Calculated properties

crystal	system	method	remark	result
an isolated pair of neutral Tc and Te atoms	lowest electronic state found, head-on collision, by centre-of-mass energy	scalar-relativistic PBE0	not checked against measurements	minimum internuclear distance at a collision energy of 1000 eV 0.709 Å; minimum internuclear distance at a collision energy of 3000 eV 0.510 Å
an isolated pair of neutral Be and Ca atoms	lowest electronic state found, head-on collision, by centre-of-mass energy	scalar-relativistic MP2	not checked against measurements	minimum internuclear distance at a collision energy of 30 eV 0.991 Å; minimum internuclear distance at a collision energy of 100 eV 0.705 Å; minimum internuclear distance at a collision energy of 300 eV 0.4608 Å; minimum internuclear distance at a collision energy of 1000 eV 0.2796 Å; minimum internuclear distance at a collision energy of 3000 eV 0.1559 Å
isolated neutral Sr–La diatomic system	head-on impact, CM-frame energies, lowest electronic state obtained	scalar-relativistic MP2	not checked against measurements; less sure, as one determinant describes the pair poorly	minimum internuclear distance at a collision energy of 1 eV 2.757 Å; minimum internuclear distance at a collision energy of 3 eV 2.277 Å; minimum internuclear distance at a collision energy of 3000 eV 0.500 Å
isolated neutral Co–Sn diatomic system	head-on impact, CM-frame energies, lowest electronic state obtained	scalar-relativistic PBE0	not checked against measurements	minimum internuclear distance at a collision energy of 1 eV 1.882 Å; minimum internuclear distance at a collision energy of 3 eV 1.781 Å; minimum internuclear distance at a collision energy of 10 eV 1.596 Å; minimum internuclear distance at a collision energy of 30 eV 1.367 Å; minimum internuclear distance at a collision energy of 100 eV 1.098 Å; minimum internuclear distance at a collision energy of 300 eV 0.854 Å
isolated neutral Sc–Xe diatomic system	head-on impact, CM-frame energies, lowest electronic state obtained	scalar-relativistic PBE0	not checked against measurements	minimum internuclear distance at a collision energy of 1000 eV 0.613 Å; minimum internuclear distance at a collision energy of 3000 eV 0.4246 Å
isolated neutral P–W diatomic system	head-on impact, CM-frame energies, lowest electronic state obtained	scalar-relativistic PBE0	not checked against measurements	minimum internuclear distance at a collision energy of 1000 eV 0.571 Å; minimum internuclear distance at a collision energy of 3000 eV 0.4022 Å
isolated neutral Sr–Hg diatomic system	head-on impact, CM-frame energies, lowest electronic state obtained	scalar-relativistic LDA	not checked against measurements	minimum internuclear distance at a collision energy of 1 eV 2.523 Å; minimum internuclear distance at a collision energy of 3 eV 2.229 Å; minimum internuclear distance at a collision energy of 10 eV 1.855 Å; minimum internuclear distance at a collision energy of 30 eV 1.536 Å; minimum internuclear distance at a collision energy of 100 eV 1.223 Å; minimum internuclear distance at a collision energy of 300 eV 0.970 Å
isolated neutral N–W diatomic system	head-on impact, CM-frame energies, lowest electronic state obtained	scalar-relativistic CCSD(T)	not checked against measurements	minimum internuclear distance at a collision energy of 1000 eV 0.4589 Å; minimum internuclear distance at a collision energy of 3000 eV 0.3095 Å
isolated neutral C–Cr diatomic system	head-on impact, CM-frame energies, lowest electronic state obtained	scalar-relativistic PBE0	not checked against measurements	minimum internuclear distance at a collision energy of 1000 eV 0.3305 Å; minimum internuclear distance at a collision energy of 3000 eV 0.2032 Å
isolated neutral Nb–Ta diatomic system	head-on impact, CM-frame energies, lowest electronic state obtained	scalar-relativistic ωB97M-V	not checked against measurements	minimum internuclear distance at a collision energy of 300 eV 0.932 Å; minimum internuclear distance at a collision energy of 1000 eV 0.702 Å; minimum internuclear distance at a collision energy of 3000 eV 0.519 Å
isolated neutral H–K diatomic system	head-on impact, CM-frame energies, lowest electronic state obtained	scalar-relativistic CCSD(T)	not checked against measurements	minimum internuclear distance at a collision energy of 3000 eV 0.0615 Å
isolated neutral Na–Al diatomic system	head-on impact, CM-frame energies, lowest electronic state obtained	scalar-relativistic MP2	not checked against measurements	minimum internuclear distance at a collision energy of 1 eV 2.115 Å; minimum internuclear distance at a collision energy of 3 eV 1.813 Å; minimum internuclear distance at a collision energy of 10 eV 1.372 Å; minimum internuclear distance at a collision energy of 30 eV 1.048 Å; minimum internuclear distance at a collision energy of 100 eV 0.787 Å; minimum internuclear distance at a collision energy of 300 eV 0.569 Å
isolated neutral B–Zn diatomic system	head-on impact, CM-frame energies, lowest electronic state obtained	scalar-relativistic Hartree-Fock	not checked against measurements	minimum internuclear distance at a collision energy of 1000 eV 0.327 Å; minimum internuclear distance at a collision energy of 3000 eV 0.2006 Å
an isolated pair of neutral F and Mg atoms	lowest electronic state found, head-on collision, by centre-of-mass energy	scalar-relativistic LDA	not checked against measurements	minimum internuclear distance at a collision energy of 1000 eV 0.3144 Å; minimum internuclear distance at a collision energy of 3000 eV 0.1836 Å
an isolated pair of neutral C and O atoms	lowest electronic state found, head-on collision, by centre-of-mass energy	scalar-relativistic PBE0	not checked against measurements	minimum internuclear distance at a collision energy of 1000 eV 0.2164 Å; minimum internuclear distance at a collision energy of 3000 eV 0.1174 Å
isolated neutral Tc–Cd diatomic system	head-on impact, CM-frame energies, lowest electronic state obtained	scalar-relativistic LDA	not checked against measurements	minimum internuclear distance at a collision energy of 1 eV 2.100 Å; minimum internuclear distance at a collision energy of 3 eV 1.947 Å; minimum internuclear distance at a collision energy of 10 eV 1.723 Å; minimum internuclear distance at a collision energy of 30 eV 1.471 Å; minimum internuclear distance at a collision energy of 100 eV 1.177 Å; minimum internuclear distance at a collision energy of 300 eV 0.929 Å
an isolated pair of neutral V and Re atoms	lowest electronic state found, head-on collision, by centre-of-mass energy	scalar-relativistic MP2	not checked against measurements	minimum internuclear distance at a collision energy of 300 eV 0.835 Å; minimum internuclear distance at a collision energy of 1000 eV 0.628 Å; minimum internuclear distance at a collision energy of 3000 eV 0.4518 Å
an isolated pair of neutral I and Au atoms	lowest electronic state found, head-on collision, by centre-of-mass energy	scalar-relativistic Hartree-Fock	not checked against measurements	minimum internuclear distance at a collision energy of 1000 eV 0.777 Å; minimum internuclear distance at a collision energy of 3000 eV 0.570 Å
isolated neutral Ti–Ge diatomic system	head-on impact, CM-frame energies, lowest electronic state obtained	scalar-relativistic Hartree-Fock	not checked against measurements	minimum internuclear distance at a collision energy of 1 eV 2.076 Å; minimum internuclear distance at a collision energy of 3 eV 1.922 Å; minimum internuclear distance at a collision energy of 10 eV 1.600 Å; minimum internuclear distance at a collision energy of 30 eV 1.309 Å; minimum internuclear distance at a collision energy of 100 eV 1.018 Å; minimum internuclear distance at a collision energy of 300 eV 0.761 Å
an isolated pair of neutral Al and Cr atoms	lowest electronic state found, head-on collision, by centre-of-mass energy	scalar-relativistic LDA	not checked against measurements	minimum internuclear distance at a collision energy of 1 eV 1.807 Å; minimum internuclear distance at a collision energy of 3 eV 1.657 Å; minimum internuclear distance at a collision energy of 10 eV 1.399 Å; minimum internuclear distance at a collision energy of 30 eV 1.153 Å; minimum internuclear distance at a collision energy of 100 eV 0.901 Å; minimum internuclear distance at a collision energy of 300 eV 0.652 Å
isolated neutral Tc–W diatomic system	head-on impact, CM-frame energies, lowest electronic state obtained	scalar-relativistic CCSD(T)	not checked against measurements; lacks spin-orbit coupling, which matters here	minimum internuclear distance at a collision energy of 3 eV 1.590 Å; minimum internuclear distance at a collision energy of 10 eV 1.494 Å; minimum internuclear distance at a collision energy of 30 eV 1.351 Å; minimum internuclear distance at a collision energy of 100 eV 1.146 Å
an isolated pair of neutral As and Rb atoms	lowest electronic state found, head-on collision, by centre-of-mass energy	scalar-relativistic MP2	not checked against measurements	minimum internuclear distance at a collision energy of 1 eV 2.331 Å; minimum internuclear distance at a collision energy of 3 eV 2.051 Å; minimum internuclear distance at a collision energy of 10 eV 1.706 Å; minimum internuclear distance at a collision energy of 30 eV 1.418 Å; minimum internuclear distance at a collision energy of 100 eV 1.110 Å; minimum internuclear distance at a collision energy of 300 eV 0.844 Å
isolated neutral Cr–Tl diatomic system	head-on impact, CM-frame energies, lowest electronic state obtained	scalar-relativistic PBE0	not checked against measurements	minimum internuclear distance at a collision energy of 300 eV 0.886 Å; minimum internuclear distance at a collision energy of 1000 eV 0.654 Å; minimum internuclear distance at a collision energy of 3000 eV 0.4705 Å
isolated neutral V–Hg diatomic system	head-on impact, CM-frame energies, lowest electronic state obtained	scalar-relativistic r2SCAN	not checked against measurements	minimum internuclear distance at a collision energy of 300 eV 0.877 Å; minimum internuclear distance at a collision energy of 1000 eV 0.648 Å; minimum internuclear distance at a collision energy of 3000 eV 0.4638 Å